Simulation summary

Task: estimate the r2SCAN meta-GGA result for Cu2CdGeSe2S2 (C2, monoclinic).
Answer: field gradient Vzz (S) 11.7 ×10²¹ V/m², field gradient's asymmetry (S) 0.24, quadrupole coupling size (S) 19.7 MHz and highest NQR line (S) 9.92 MHz

Q: What does r²SCAN+rVV10 shifted to the HSE06 gap give for RbSrPS4 (P21/m)?
A: The refractive index at 589 nm (at 45° from c) is 2.07, the refractive index at 589 nm (along b) is 2.10 and the refractive index at 589 nm (at 26° from a) is 2.12.